Crystal, System, Functional, Remark, Final-state (screening) contribution to the O 1s binding energy shift from the substrate line [eV]
hydroxylated wurtzite ZnO(0001) surface with 5.6 OH per nm² in bridge sites, "surface O atom (bonded to H and Zn, and to Si of the adsorbate; donating an H bond to O; 0.6 Å above the adsorbate-free surface's top heavy atom) beside intact adsorbed SiHCl3, 0.92 nm⁻² coverage", r2SCAN ΔSCF on r2SCAN+rVV10 geometries, "its lab check passed, but had no case like this; the slab has an unscreened polarization field; at best metastable, as a reacted form is lower; a bond of the surface opens", 1.18